DFT results

| Formula | System | Method | Interatomic distance d_Si–O from the defect Si, averaged over 2 adjacent O atoms [angstrom] |
|---|---|---|---|
| m-HfO2 | (V_O + Si_Hf) complex, q = -1, 3-coordinate O site, point group C1 | RPBE at r2SCAN's lattice | 1.739 |